Computed values

Formula & Symmetry & Method & Calculated bandgap [eV] & experimental value \\
\hline
InAlN2 & P3m1 & HSE06@PBE & 2.04 & Al0.5In0.5N (alloy, wurtzite, P63mc): optical gap 2.56 eV (film, sputtered on sapphire, degenerate n-type 10^20-10^21 cm-3, Burstein-Moss shifted) \\
cubic LiF (lithium fluoride) & Fm$\bar{3}$m & GW (G0W0@PBE) & 13.74 & band gap 13.6 eV (direct, at zone centre) \\